Computed values

According to OFR2, NiCu [Pm-3m, No. 221] has an average volume per atom of 10.8 Å³ per atom. According to SG4, Sc3Pd2Ag [P4/mmm, No. 123] has an average volume per atom of 18.2 Å³ per atom. At the SevenNet-l3i5 (machine-learned potential) level, BeZnGe2As4 [I-4, No. 82] shows a lowest optical-branch frequency at the BZ center (negative for an imaginary mode) of 74.33 cm-1. According to PET-OMat-S (machine-learned potential), Ba4Zn [I4/m] has a lowest optical-branch frequency at the BZ center (negative for an imaginary mode) of 39.28 cm-1. According to revTPSS, RuPdAl2 [Fm-3m, No. 225] has an average volume per atom of 13.5 Å³ per atom. At the DFT-r2SCAN level, Ga3AlNAs3 [Pm, No. 6] ((001) in-plane biaxial strain of +1%) (remark: without LO-TO splitting) shows an ω_max(Γ) of 506 cm-1. According to LAK, rock-salt HfN [Fm-3m] (+1.2% uniaxial strain along [111]) has a calculated band-gap energy of 0.00 eV. Experimentally, unstrained HfN (Fm-3m) has a band gap of 0 eV (a metal, no gap). At the MACE-MPA-0 (machine-learned potential) level, Nb4InGa [C2/m] shows a bulk modulus K of 150 GPa. According to DFT-PBEsol, tetragonal Bi2Pd (remark: without LO-TO splitting) has an ω_max(Γ) of 104 cm-1. At the HSEsol level, MgCd3Te2S2 [Fmm2, No. 42] shows an average volume per atom of 28.5 Å³ per atom. At the PBEsol+DMFT level, FeZn2 [Cmcm, No. 63] shows a largest screened d-shell local moment in the paramagnetic phase of 1.846 μ_B, a max. d-shell μ_inst of 2.316 μ_B and a quasiparticle mass renormalisation of 4.488. According to HSE12s, RuIrNiAl3 [P3m1] (on the lattice of RuCoNiAl3) has an average DOS within approximately ±0.2 eV of the Fermi level of 0.301 states/eV per atom.